First-principles data

Compound	Symmetry	Case	Theory	Remark	Result	lab value
NiZn2O3	P-3m1, #164	ε_biax = -3% in the (0001) plane	PBE	-	largest on-site spin moment 1.528 μB; total energy per atom referenced to zero strain 16.46 meV/atom; mean in-plane normal stress in the tension-positive convention -9.129 GPa	-
TiSiTe2	Pmm2, #25	at a pressure of 3 GPa	rev-vdW-DF2	-	volume 23.3 Å³/atom	-
Au2LuB2C	I4/mmm, #139	-	PW91	-	N(E) within ~0.2 eV of E_F 0.226 states/eV per atom	-
SnSiO4	Cc, #9	-	r2SCAN	-	volume 16.3 Å³/atom	-
Zn2Cd3S3Se2	Cm, #8	uniaxial strain ε = +0.75% along [001]	Stillinger-Weber (force field)	-	volume 23.9 Å³/atom	-
galena (PbS)	Fm-3m, #225	-	B3LYP	-	theoretical electronic band gap 1.53 eV	band gap 0.41 eV (cubic, 298 K)
ZnMgO2	P3m1, #156	(0001) biaxial strain, ε_∥ = +3%, ε_⊥ = 0	r2SCAN	doubtful: it includes the strain energy of another functional's geometry	total energy per atom referenced to zero strain 41.22 meV/atom	-
elpasolite Cs2NaYF6	Fm-3m	-	PBE	-	bulk elastic modulus 31 GPa	-